DFT-PBEsol run on intermetallic YPtCd [I4mm, No. 107] finished: compression modulus = 102 GPa
PET-OMAD-S (machine-learned potential) run on AlIn5P3As3 [Pm] finished: compression modulus = 61 GPa